First-principles data

| formula | space group | case | method | remark | result |
|---|---|---|---|---|---|
| LiFeAs | P4/nmm, no. 129 | - | PBE | doubtful | spin polarization ratio near the Fermi energy -30.32 % |
| B2 CoFe | Pm-3m | (110) surface, 11.9 Å film | LDA | doubtful | spin polarization ratio near the Fermi energy -61.40 % |
| IrPtAg$_2$ | Pmm2, no. 25 | - | PBE | - | spin polarization ratio near the Fermi energy -4.09 %; maximum atom-resolved spin moment 0.171 Bohr magnetons |
| Au | - | Fe$_{Au}$, 1-in-27 replacement | MS2 | - | spin polarization ratio near the Fermi energy -25.56 %; total spin moment m$_s$ of the cell 2.436 Bohr magnetons; maximum atom-resolved spin moment 2.977 Bohr magnetons |
| WVS4 | P-6m2 | neutral vanadium interstitial, 24-atom supercell | r2SCAN+D3(BJ) | doubtful | spin polarization ratio near the Fermi energy 3.28 %; total spin moment m$_s$ of the cell 2.911 Bohr magnetons; maximum atom-resolved spin moment 2.188 Bohr magnetons |
| Co3Pt2Ni3 | P-4m2 | Cu substituting for Ni (next to 4 Co, 4 Ni and 4 Pt), under +0.8% of biaxial strain in the (001) plane, 16.7% Cu | LDA | - | spin polarization ratio near the Fermi energy -40.88 %; maximum atom-resolved spin moment 1.590 Bohr magnetons |
| L12 PtNi$_3$(111) surface | Pm$\bar{3}$m, no. 221 | d$_{slab}$ = 10.6 Å | r2SCAN | - | spin polarization ratio near the Fermi energy -74.67 %; maximum atom-resolved spin moment 1.014 Bohr magnetons |
| HfTiC2 | P4/mmm | Mn substituting for Ti, 25% Mn | LDA | - | spin polarization ratio near the Fermi energy 0.63 %; total spin moment m$_s$ of the cell 2.507 Bohr magnetons; maximum atom-resolved spin moment 2.212 Bohr magnetons |
| CoPt$_3$Pd$_8$Ni$_4$ | R3m, no. 160 | - | PBEsol | - | spin polarization ratio near the Fermi energy -36.57 %; maximum atom-resolved spin moment 2.001 Bohr magnetons |
| ThCo2Si2 | I4/mmm | As substituting for Si, 1 in 10 | PBEsol | doubtful: the average over energy may be far from the value at the Fermi level itself, and can even change the other way | spin polarization ratio near the Fermi energy 15.18 % |
| HfTa$_2$Si$_6$ | - | thin film exposing the (001) face, approximately 13 Å in thickness, {0001}-oriented in the parent hexagonal frame, vanadium in place of the outermost silicon | PBEsol | - | spin polarization ratio near the Fermi energy -11.74 %; maximum atom-resolved spin moment 0.741 Bohr magnetons |
| FeCoNi(010) surface | Imm2, no. 44 | d$_{slab}$ = 5.2 Å | LDA | - | spin polarization ratio near the Fermi energy -60.10 %; maximum atom-resolved spin moment 2.690 Bohr magnetons |
| Fe$_2$CoNi$_2$ | Cm, no. 8 | - | r2SCAN | - | spin polarization ratio near the Fermi energy -65.70 %; maximum atom-resolved spin moment 2.983 Bohr magnetons |
| PrAu2Al2 | P4/nmm | (100) face, 4.4 Å thick film | PBEsol | - | spin polarization ratio near the Fermi energy 65.83 %; maximum atom-resolved spin moment 2.176 Bohr magnetons |
| TiTaW$_2$Mo$_4$ | R$\bar{3}$m, no. 166 | Fe$_{Ti}$, 1-in-4 replacement | LDA | - | spin polarization ratio near the Fermi energy 5.11 %; maximum atom-resolved spin moment 1.716 Bohr magnetons |
| ScTaFeCo | P4mm | (110) surface, 6.5 Å film | PBE | doubtful | spin polarization ratio near the Fermi energy 8.68 % |
| Co3S4 | Fd-3m | Mn substituting for Co (6-fold site), 16.7% Mn | r2SCAN | - | spin polarization ratio near the Fermi energy -28.41 %; maximum atom-resolved spin moment 3.327 Bohr magnetons |
| Mn$_2$RuGe | F$\bar{4}$3m, no. 216 | - | rev-vdW-DF2 | doubtful: the average over energy may be far from the value at the Fermi level itself, and can even change the other way | spin polarization ratio near the Fermi energy 73.08 % |
| MnFe | Pm$\bar{3}$m, no. 221 | Zn$_{Mn}$, with 6.25% zinc | PBE | - | spin polarization ratio near the Fermi energy 51.04 %; total spin moment m$_s$ of the cell 44.11 Bohr magnetons; maximum atom-resolved spin moment 1.550 Bohr magnetons |
| IrCo4 | C2/m | (001) surface, 5.4 Å film | PBE | - | spin polarization ratio near the Fermi energy -45.08 %; maximum atom-resolved spin moment 1.814 Bohr magnetons |
| LiAg | - | thin film exposing the (110) face, about 13 Å thick, with titanium in place of the outermost lithium | PBE | - | spin polarization ratio near the Fermi energy 20.31 %; maximum atom-resolved spin moment 0.397 Bohr magnetons |
| In$_2$MnFeO$_6$ | P$\bar{6}$m2, no. 187 | V$_{O}^{×}$ (next to 3 Mn), 30 atoms per supercell | PBE | - | spin polarization ratio near the Fermi energy -48.71 %; total spin moment m$_s$ of the cell 25.55 Bohr magnetons; maximum atom-resolved spin moment 3.920 Bohr magnetons |
| half-Heusler MnCoSb | F-43m | Ag substituting for Co, 1 in 8 | PBE | doubtful: the average over energy may be far from the value at the Fermi level itself, and can even change the other way | spin polarization ratio near the Fermi energy 59.15 % |
| CeLaAl2Si2 | Imm2 | - | PBE | - | spin polarization ratio near the Fermi energy 78.13 %; maximum atom-resolved spin moment 0.706 Bohr magnetons |